Computed values

Within harmonic transition-state theory on RPBE//rev-vdW-DF2, MoOCl* dissociation to MoCl* + O* at the (110) surface of molybdenum is found to have a log10 of the forward rate constant in s⁻¹ (200 °C) of 7.7, a log10 of the forward rate constant in s⁻¹ (300 °C) of 8.6, a log10 of the forward rate constant in s⁻¹ (400 °C) of 9.2 and a log10 of the backward rate constant in s⁻¹ (300 °C, per site at unit coverages) of 7.7.